| formula | space group | functional | atomic volume [Å³/atom] |
|---|---|---|---|
| Ga2N | No. 166 | r²SCAN-L | 12.7 |